compound & space group & method & result \\
\hline
tetragonal Cd2 In2 Mg1 & I4/mmm & r²SCAN & ρ 6.95 g/cm3; E$_{compound}$ − E$_{competing}$ phases 27 meV per atom; cohesive energy of the solid 1.76 eV atom⁻¹; density of states at the Fermi energy 0.34 per eV per atom \\
hexagonal Co4 Mn1 Th1 & P6$_3$/mmc & r²SCAN & ρ 9.84 g/cm3; cohesive energy of the solid 4.77 eV atom⁻¹; density of states at the Fermi energy 0.72 per eV per atom \\
Co2O2(SO4)·2H2O & I-4 & r2SCAN+rVV10 & ρ 3.50 g/cm3; E$_{compound}$ − E$_{competing}$ phases 6 meV per atom; cohesive energy of the solid 4.28 eV atom⁻¹ \\
monoclinic Nd2 Ni1 O6 Pt1 & P2$_1$/c & r2SCAN+U & ρ 8.71 g/cm3; E$_{compound}$ − E$_{competing}$ phases -36 meV per atom \\
monoclinic Cl5 Co1 W1 & C2/m & r2SCAN+U & ρ 4.08 g/cm3; E$_{compound}$ − E$_{competing}$ phases 19 meV per atom \\
TlAlTi2O6 & Immm & r2SCAN+rVV10 & ρ 5.35 g/cm3; cohesive energy of the solid 6.26 eV atom⁻¹ \\
monoclinic Ga1 H6 Li1 Mg1 & C2 & r²SCAN & ρ 1.89 g/cm3; E$_{compound}$ − E$_{competing}$ phases 35 meV per atom; cohesive energy of the solid 2.40 eV atom⁻¹ \\
hexagonal Al3 B1 C1 & P6$_3$/mmc & GGA-PBE & ρ 2.81 g/cm3; E$_{compound}$ − E$_{competing}$ phases -42 meV per atom; cohesive energy of the solid 4.98 eV atom⁻¹ \\